Computed values

Within PET-OMat-S+D3(BJ) (machine-learned potential), cubic calcium hydride (CaH2) (Fm-3m, #225) is found to have an aggregate compressional wave velocity V_P of 7.496 km s⁻¹, a polycrystalline shear wave velocity of 4.581 km s⁻¹ and a Debye temperature from elastic constants of 643.7 K.
CuIr (P4/mmm) (1 + 1 superlattice) was studied in PET-OMAD-S (machine-learned potential), where its volume per atom equals 12.9 Å³ per atom.
A two-dimensional crystal of LuTlPI (two layers, parallel, Tl over Lu) was studied in vdW-DF-cx (remark: doubtful), where its electron affinity (EA) equals 4.08 eV.
Within MACE-MPA-0 (machine-learned potential), wolframite-type scandium tantalate is found to have a formation energy of -3.37 eV per atom.